First-principles data

Within HISS, O-vacancy defect near the interface of an amorphous SiO2 film on amorphous InGaZnO4 (model #2) (distance to interface 1 = 5.7 Å, in a-SiO2, Si coordination number 2) (remark: one site in one model; shallow levels aren't counted) is found to have a preferred charge state for a Fermi level at the valence band top of amorphous InGaZnO4 of 2 e and a thermodynamically stable charge state for E_F at the a-InGaZnO4 CBM of 0.00 e. Within r2SCAN, near-interfacial O_i defect in an a-HfO2/a-InGaZnO4 stack (amorphous InGaZnO4 layer, 1.4 Å away from interface 1, bonded to 1 oxygen when the charge is +2, and to 1 gallium and 3 zinc when it is -2) (remark: one site in one model; shallow levels aren't counted; includes a wider rearrangement of the stack; the defect moves or rebonds away from this site) is found to have a preferred charge state for a Fermi level at the valence band top of amorphous InGaZnO4 of 1 e and a thermodynamically stable charge state for E_F at the a-InGaZnO4 CBM of -2 e.